Computed values

- Ni3S2(10-11) grown on CoSi(100): r2SCAN+rVV10 work of separation (WoS) 1.98 J m-2, shortest distance across the interface 2.18 Å, ΔΦ (Ni3S2 relative to CoSi) 0.137 eV
- rhombohedral BaTiO3(11-20) grown on Si(100), coincidence cell 4: r2SCAN+rVV10 work of separation (WoS) 1.53 J m-2, shortest distance across the interface 1.69 Å, potential step due to the interface dipole -1.56 eV
- Fm-3m Au(111) on P-3m1 BaMg2Bi2(0001): r2SCAN+rVV10 (remark: this method failed a lab check: work of separation) work of separation (WoS) 1.39 J m-2
- P6/mmm AlB2(10-11) on I4/mcm TlInTe2(100): r2SCAN+rVV10 (remark: this method failed a lab check: work of separation) work of separation (WoS) 0.502 J m-2
- Nb5Se4(100) grown on InP(110): r2SCAN+rVV10 (remark: this method failed a lab check: work of separation) work of separation (WoS) 0.403 J m-2
- Ge2ON2(100) grown on ScAlN2(100) [wurtzite (11-20)]: r2SCAN+rVV10 work of separation (WoS) 3.24 J m-2, shortest distance across the interface 1.81 Å, potential step due to the interface dipole 2.45 eV
- Li(100) grown on RuO2(100), coincidence cell 3: r2SCAN+rVV10 work of separation (WoS) 4.59 J m-2, shortest distance across the interface 1.78 Å, ΔΦ (Li relative to RuO2) -2.70 eV
- P-6m2 MoP(0001) on I4/mmm Pa(110): r2SCAN+rVV10 work of separation (WoS) 4.93 J m-2, shortest distance across the interface 2.84 Å, ΔΦ (MoP relative to Pa) 0.585 eV
- WSe2(0001) grown on SrMg2Sb2(0001): r2SCAN+rVV10 work of separation (WoS) 0.369 J m-2, shortest distance across the interface 3.01 Å, potential step due to the interface dipole -0.0488 eV
- Im-3m Nb(110) on P63/mmc BN(0001): r2SCAN+rVV10 (remark: this method failed a lab check: work of separation) work of separation (WoS) 0.493 J m-2
- Ag2F(10-10) grown on Hf2S(0001): r2SCAN+rVV10 work of separation (WoS) 4.09 J m-2, shortest distance across the interface 2.11 Å, ΔΦ (Ag2F relative to Hf2S) 0.506 eV
- P-62m Pd2Ge(10-11) on Fm-3m Cu(111), fit 3: r2SCAN+rVV10 work of separation (WoS) 2.55 J m-2, shortest distance across the interface 2.42 Å, ΔΦ (Pd2Ge relative to Cu) -0.351 eV
- P-3m1 MgBe2N2(0001) on Pn-3m Cu2O(111): r2SCAN+rVV10 work of separation (WoS) 1.70 J m-2, shortest distance across the interface 1.59 Å, potential step due to the interface dipole -1.16 eV
- F-43m BeTe(110) on I4/mmm Sr3Ti2O7(001), fit 2: r2SCAN+rVV10 work of separation (WoS) 0.294 J m-2, shortest distance across the interface 3.41 Å, potential step due to the interface dipole 0.270 eV
- AlSb(110) grown on RbLaS2(10-14), coincidence cell 2: r2SCAN+rVV10 work of separation (WoS) 0.505 J m-2, shortest distance across the interface 2.34 Å, potential step due to the interface dipole 1.70 eV
- P-62m CaP(10-10) on Pnma CaZrO3(001): r2SCAN+rVV10 work of separation (WoS) 1.30 J m-2, shortest distance across the interface 2.30 Å, potential step due to the interface dipole 0.283 eV
- Pt(111) grown on PtCoO2(01-12), coincidence cell 3: r2SCAN+rVV10 work of separation (WoS) 2.44 J m-2, shortest distance across the interface 2.10 Å, ΔΦ (Pt relative to PtCoO2) 0.799 eV
- P63/mmc Ta2GaC(0001) on Fm-3m TiN(100): r2SCAN+rVV10 work of separation (WoS) 2.89 J m-2, shortest distance across the interface 2.19 Å, ΔΦ (Ta2GaC relative to TiN) 2.35 eV
- LaCu2(10-11) grown on NiSi(001), coincidence cell 2: r2SCAN+rVV10 work of separation (WoS) 2.98 J m-2, shortest distance across the interface 2.34 Å, ΔΦ (LaCu2 relative to NiSi) -1.79 eV
- NdSe(100) grown on Ru(10-10): r2SCAN+rVV10 work of separation (WoS) 3.09 J m-2, shortest distance across the interface 2.55 Å, ΔΦ (NdSe relative to Ru) -2.13 eV
- ThN(100) grown on Au(111): r2SCAN+rVV10 work of separation (WoS) 2.70 J m-2, shortest distance across the interface 3.07 Å, ΔΦ (ThN relative to Au) -2.83 eV
- NdScO3(101) grown on AuBr(001): r2SCAN+rVV10 work of separation (WoS) 0.471 J m-2, shortest distance across the interface 2.72 Å, potential step due to the interface dipole -0.296 eV
- MgO(100) grown on TbNiSb(100): r2SCAN+rVV10 work of separation (WoS) 0.817 J m-2, shortest distance across the interface 1.99 Å, potential step due to the interface dipole -1.41 eV
- TmMg(100) grown on Cu(100): r2SCAN+rVV10 work of separation (WoS) 2.89 J m-2, shortest distance across the interface 2.56 Å, ΔΦ (TmMg relative to Cu) -1.42 eV